Calculated properties

With r²SCAN ΔSCF on r²SCAN+rVV10 geometries, we obtain for a C atom (in C7H9Ru; bonded to 2 H and 2 C) of the adsorbed product of the step O-H* + Ru(EtCp)(dmpd) → O-Ru(EtCp)* + Hdmpd (dmpd = 2,4-dimethylpentadienyl) on α-cristobalite SiO$_2$(101) with 4.9 Q³ silanols/nm² (surface coverage 0.61 nm⁻²) (remark: its lab check passed, but had no case like this; the product may have lower forms) a C 1s core-level binding energy (CLBE, from the surface's pre-adsorption vacuum level, aligned to one measured peak) of 290.64 eV.
Calculations on a C atom (in C4H12NSi; bonded to 3 H and Si; one of 2 alike) of the adsorbed product of the step O-H* + SiMe2(NMe2)2 → O-SiMe2(NMe2)* + HNMe2 on α-Al$_2$O$_3$ (0001) (hydroxylated, bridging OH: 15.3 nm⁻²) (surface coverage 0.73 nm⁻²) with HSE06 ΔSCF on r²SCAN+rVV10 geometries (remark: its lab check passed, but had no case like this; the product may have lower forms) yield a C 1s core-level binding energy (CLBE, from the surface's pre-adsorption vacuum level, aligned to one measured peak) of 288.67 eV.